First-principles data

| Crystal | Space group | System | Functional | Result | expt. |
|---|---|---|---|---|---|
| Hg2PbGeO6 | R-3 | 1 + 1 superlattice | PBEsol | density 10.45 g/cm³; mean distance to the nearest neighbour 2.008 Å; lattice constant a 5.573 Å; lattice constant c 13.77 Å; mean distance from Pb to its 6 nearest neighbours 2.199 Å; mean distance from Ge to its 6 nearest neighbours 1.924 Å | - |
| CoNiSi2Ge2 | P4mm | 1 + 1 superlattice | PBE | density 6.205 g/cm³; mean distance to the nearest neighbour 2.375 Å; lattice constant a 3.926 Å; lattice constant c 5.541 Å; mean distance from Si to its 10 nearest neighbours 2.601 Å; mean distance from Ge to its 10 nearest neighbours 2.652 Å | - |
| SnGe3TeSe2S | Pm | 1 + 1 superlattice | rev-vdW-DF2 | density 5.392 g/cm³; mean distance to the nearest neighbour 2.594 Å; lattice constant a 4.434 Å; lattice constant b 4.011 Å; lattice constant c 11.33 Å; β of the conventional cell 90.95 ° | - |
| HfZrCN | P3m1 | 2 + 2 superlattice | PBEsol | density 10.17 g/cm³; mean distance to the nearest neighbour 2.264 Å; lattice constant a 3.192 Å; lattice constant c 10.94 Å; mean distance from Zr to its 6 nearest neighbours 2.314 Å; mean distance from Hf to its 6 nearest neighbours 2.277 Å | - |
| NaAgSe | P4/mmm | 2 + 2 superlattice | r2SCAN | density 4.948 g/cm³; mean distance to the nearest neighbour 2.829 Å; lattice constant a 4.671 Å; lattice constant c 12.91 Å; mean distance from Na to its 4 nearest neighbours 2.892 Å; mean distance from Ag to its 4 nearest neighbours 2.788 Å | - |
| fcc Ir | Fm-3m | - | PBEsol | density 22.66 g/cm³; mean distance to the nearest neighbour 2.711 Å; lattice constant a 3.833 Å; mean distance from Ir to its 12 nearest neighbours 2.711 Å | density = 22.4 g/cm³ (from specific gravity), a = 3.84 Å |
| tetragonal GeO2 | - | - | PBEsol | density 6.106 g/cm³; mean distance to the nearest neighbour 1.890 Å; lattice constant a 4.435 Å; lattice constant c 2.893 Å; mean distance from Ge to its 6 nearest neighbours 1.900 Å | density = 6.28 g/cm³ (tetragonal, single crystal), a = 4.404, c = 2.858 Å (tetragonal) |
| LaThAg4 | P6/mmm | 1 + 1 superlattice | r2SCAN | density 9.373 g/cm³; mean distance to the nearest neighbour 2.969 Å; lattice constant a 4.856 Å; lattice constant c 6.962 Å; mean distance from Th to its 14 nearest neighbours 3.277 Å; mean distance from La to its 14 nearest neighbours 3.377 Å | - |
| ordered Al0.5Ga0.5N | Pmc21 | 1 + 1 superlattice | PBE | density 4.618 g/cm³; mean distance to the nearest neighbour 1.919 Å; lattice constant a 3.175 Å; lattice constant b 5.490 Å; lattice constant c 5.145 Å; mean distance from Ga to its 4 nearest neighbours 1.971 Å | - |
| ordered HgTe0.5Se0.5 | P3m1 | 3 + 3 superlattice | r2SCAN | density 7.735 g/cm³; mean distance to the nearest neighbour 2.746 Å; lattice constant a 4.514 Å; lattice constant c 22.18 Å; mean distance from Se to its 4 nearest neighbours 2.717 Å; mean distance from Te to its 4 nearest neighbours 2.821 Å | - |
| ordered Zr0.5Ti0.5Se2 | P-3m1 | 2 + 2 superlattice | PBE+D3(BJ) | density 5.659 g/cm³; mean distance to the nearest neighbour 2.615 Å; lattice constant a 3.611 Å; lattice constant c 23.64 Å; mean distance from Ti to its 6 nearest neighbours 2.569 Å; mean distance from Zr to its 6 nearest neighbours 2.661 Å | - |
| Mg2Cu4SnSi | P-6m2 | 1 + 1 superlattice | PBE | density 5.930 g/cm³; mean distance to the nearest neighbour 2.470 Å; lattice constant a 4.417 Å; lattice constant c 7.451 Å; mean distance from Sn to its 14 nearest neighbours 2.993 Å; mean distance from Si to its 14 nearest neighbours 2.857 Å | - |
| LaScLu2O6 | P3m1 | 2 + 2 superlattice | PBE | density 7.866 g/cm³; mean distance to the nearest neighbour 2.252 Å; lattice constant a 3.635 Å; lattice constant c 23.24 Å; mean distance from La to its 7 nearest neighbours 2.469 Å; mean distance from Sc to its 7 nearest neighbours 2.293 Å | - |
| W2HfTiO8 | Pmmm | 1 + 1 superlattice | PBE | density 8.541 g/cm³; mean distance to the nearest neighbour 2.014 Å; lattice constant a 2.970 Å; lattice constant b 6.772 Å; lattice constant c 6.981 Å; mean distance from Ti to its 6 nearest neighbours 2.048 Å | - |
| TaNbCN | Pmm2 | 3 + 3 superlattice | PBE | density 11.07 g/cm³; mean distance to the nearest neighbour 2.245 Å; lattice constant a 2.875 Å; lattice constant b 3.010 Å; lattice constant c 15.59 Å; mean distance from Nb to its 6 nearest neighbours 2.254 Å | - |
| InGaSeS | Pm | 3 + 3 superlattice | PBEsol | density 5.498 g/cm³; mean distance to the nearest neighbour 2.488 Å; lattice constant a 4.391 Å; lattice constant b 11.68 Å; lattice constant c 10.45 Å; β of the conventional cell 90.34 ° | - |